* monoclinic Nb4TaSe2S2 (space group C2/m): DFT-r2SCAN shortest distance between two atoms 2.483 Å
* hexagonal PdSrP (space group P63/mmc): DFT-r2SCAN energy of formation -1.13 eV/atom
* TlLi2AsI6, (11-20) surface slab, thickness ≈ 11 Å, indices referred to the ordered cell: HSE12 electron affinity 4.09 eV
* monoclinic NbMnCd2O6 (space group C2): DFT-r2SCAN (remark: not the ground state) shear modulus (Hill average) 74.24 GPa, Young's modulus (Hill average) 193.0 GPa, largest spin moment on one atom 3.407 μB, Poisson's ratio (Hill average) 0.300, longitudinal speed of sound in a polycrystal 6.237 km/s, transverse speed of sound in a polycrystal 3.336 km/s
* monoclinic Cd3Mg3S4Te2 (space group Cm): DFT-HSE06 calculated widest gap near the Fermi level 1.666 eV, calculated gap between filled and empty levels 1.666 eV
* Pd6In5Sn3 (space group Cm): DFT-PBEsol density of states within about 0.4 eV of the Fermi level 0.379 states/eV per atom, energy of mixing from Pd3In4 and Pd3Sn4 in the C2/m structure -13.44 meV/atom
* rhombohedral RuLi2Br6 (space group R-3): HLE16 reflectance at 589 nm 23.19 %, refractive index at 589 nm 2.587, extinction coefficient at 589 nm 0.779, refractive index at 193 nm 1.458, extinction coefficient at 193 nm 0.000
* tetragonal GaRhLa (space group P4/nmm), neutral antisite Rh on the La sublattice (Rh(La)), 24-site supercell, all Δμ = 0 relative to the elemental phases: DFT-PBEsol defect formation energy 2.36 eV
* monoclinic In2Ag2S3Te (space group C2): BEEF-vdW calculated widest gap near the Fermi level 0.491 eV, calculated gap between filled and empty levels 0.491 eV
* cubic PbRa2TeO6 (space group Fm-3m), substitutional Bi impurity at the Pb site (Bi(Pb)), 1/4 substitution: DFT-r2SCAN (remark: doubtful) substitution energy 1.28 eV
* hexagonal Co6ScGe4Si2 (space group P6/mmm), (10-11) facet, 7.4 Å thick layer: DFT-HSE06 work function 5.00 eV
* TlHgCl, (100) surface slab, thickness ≈ 9 Å, indices referred to the ordered cell: DFT-HSE06 calculated band gap 1.50 eV
* CsAc2F7 (space group Cmmm), (100) surface, 3.9 Å film: HISS+SOC calculated smallest direct gap 7.543 eV
* tetragonal Ga4Rh5Fe (space group P4/mmm), (110) facet, 6.3 Å thick layer: DFT-HSE06 net moment 0.45 μB/atom
* trigonal ordered Mg0.5Zn0.5Se (space group P3m1), substitutional P impurity at the Se site (P(Se)) (next to 1 Mg and 3 Zn), 1/18 substitution: HSE03 (remark: doubtful) net spin moment of the cell 1 μB
* orthorhombic CoZrSi (space group Pnma), substitutional Hf impurity at the Zr site (Hf(Zr)), 1/8 substitution: BEEF-vdW density of states within about 0.4 eV of the Fermi level 0.716 states/eV per atom
* tetragonal PbNb8 (space group I4/mmm): OFR2 density of states within about 0.4 eV of the Fermi level 1.065 states/eV per atom
* NaO (space group P63/mmc), neutral Cu interstitial, 32-atom cell, O-rich: AM05 (remark: doubtful: it includes the strain energy of another functional's geometry) defect formation energy 2.29 eV
* Pd2InSb (space group P-6m2), Ga substituting for Sb, 1 in 8: DFT-HSE06 (remark: doubtful) substitution energy -0.03 eV
* tetragonal ZnPdLa2As2O2 (space group P-4m2), substitutional Sn impurity at the As site (Sn(As)), 1/8 substitution: DFT-r2SCAN lattice constant a 4.122 Å, lattice constant c 9.009 Å, mean distance from the doped site to its 4 nearest neighbours 2.660 Å, change in volume per atom 1.726 %
* L12 Ir3Nb, substitutional Li impurity at the Nb site (Li(Nb)), 1/8 substitution: PET-OMAD-S (machine-learned potential) substitution energy 1.86 eV
* tetragonal Au4PtSc5 (space group P4/mmm), (110) facet, 9.4 Å thick layer: DFT-r2SCAN calculated band gap 0.00 eV
* monoclinic ordered InAs0.2Sb0.8 (space group Cm), (010) facet, 9.1 Å thick layer: DFT-HSE06 electron affinity 3.63 eV
* monoclinic Ba3NF3 (space group P21/m): DFT-r2SCAN volume 22.8 Å³/atom
* orthorhombic Zn3STe2 (space group Imm2): DFT-r2SCAN energy of formation -0.67 eV/atom
* hexagonal SnTi2 (space group P63/mmc), substitutional Hf impurity at the Ti site (Hf(Ti)) (14-fold site), 1/24 substitution: vdW-DF2 (remark: doubtful: it includes the strain energy of another functional's geometry) substitution energy 0.06 eV
* trigonal Fe3SrBa2O9 (space group P-3m1): DFT (LDA) net moment 0.70 μB/atom
* orthorhombic Ti5Ge (space group Cmmm): PET-OMAD-S (machine-learned potential) volume 15.9 Å³/atom
* rhombohedral zinc monoxide (space group R3m), neutral Zn vacancy (V(Zn)) (site 3 of 3), supercell of 24 atoms: r2SCAN+D3(BJ) net spin moment of the cell 1.993 μB, largest spin moment on one atom 0.371 μB
* tetragonal Au2MgCaBa (space group I-4m2), neutral Au vacancy (V(Au)), 25-site supercell, all Δμ = 0 relative to the elemental phases: SevenNet-0 (machine-learned potential) defect formation energy 1.53 eV
* rhombohedral AlCu6Co (space group R-3m): HISS density of states within about 0.2 eV of the Fermi level 0.224 states/eV per atom, spin polarisation near the Fermi level 2.01 %, largest spin moment on one atom 1.948 μB
* monoclinic Tl3ClBr2 (space group C2/m), substitutional I impurity at the Cl site (I(Cl)), 1/5 substitution: DFT-r2SCAN substitution energy 0.61 eV